Calculations on the band of the Si-H stretch of SiH bonded to two Cl and Si (one mode per cell) at the reacting site after the step SiHCl3(g) → SiHCl2* + Cl* (at the two atoms of one dimer (bare Si and bare Si)) on otherwise Cl-covered Si(001)-2×1 (2.4 nm² cell) with r2SCAN+rVV10 (remark: the product may have lower forms) yield an average interatomic distance in the bonds that stretch of 1.477 Å and a Cartesian interatomic force constant along the bond of 17.3 eV/Å².